Calculated properties

## Ba2SrAu6 [P6/mmm]
PBEsol results
elastic modulus C33: 51.10 GPa
elastic modulus C44: 22.12 GPa
Voigt-Reuss-Hill Poisson ratio ν_VRH: 0.350
aggregate compressional wave velocity VP: 2.723 km s⁻¹
speed of sound (shear waves, polycrystal): 1.307 km s⁻¹
Debye temperature from elastic constants: 147.0 K